First-principles data

According to r2SCAN+rVV10 with HSE06 band edges, a film of PtSi (101) [Pnma] on AgAlSe2 (110) [I-42d] (remark: this method failed a lab check: a barrier's change between two metals on one substrate) has a Schottky barrier to the conduction band of 1.03 eV and a Schottky barrier to the valence band of 1.28 eV. According to r2SCAN with HSE06 band edges, a PtBi/ZnO (000-1) Schottky junction (remark: this method failed its lab check) has a Schottky barrier to the conduction band of 0.81 eV and a Schottky barrier to the valence band of 1.69 eV.